Formula & Space group & Functional & Volume [Å^3/atom] \\
\hline
CaCrC (calcium chromium carbide) & P4/nmm & r²SCAN+rVV10 & 16.1 \\
intermetallic LaRhGa$_{2}$Al$_{4}$ & P4/mmm & DFT-r2SCAN & 18.6 \\
SrHf$_{3}$As$_{4}$ (strontium hafnium arsenide) & P6$_{3}$/mmc & DFT-r2SCAN & 21.9 \\
intermetallic Pt$_{3}$AuSn$_{6}$ & R-3m & DFT-r2SCAN & 22.3 \\
Ba$_{2}$PdGe$_{3}$ (barium palladium germanide) & Fmmm & DFT-r2SCAN & 27.2 \\
Sc4Mo2Ga3C3 & C2/c & DFT-r2SCAN & 15.2 \\
Ca2Ir3Sn5 & Cmc21 & DFT-r2SCAN & 21.3 \\
Pd$_{2}$RhTe$_{6}$ (palladium rhodium telluride) & C2/m & r²SCAN+rVV10 & 24.6 \\